SnInCuAu2 [P3m1], biaxially strained by -1.5% in the (11-20) plane by r2SCAN -> lattice constant a 4.514 Å, lattice constant c 5.502 Å, density 11.60 g/cm³, mean distance to the nearest neighbour 2.705 Å, shortest distance from In to its first shell of neighbours 2.730 Å, longest distance from In to its first shell of neighbours 3.288 Å
Ti [Im-3m] by GFN1-xTB (tight binding) (remark: doubtful: the cell is unstable against strain in DFT) -> elastic constant C11 107.3 GPa, elastic constant C12 152.7 GPa, elastic constant C44 93.87 GPa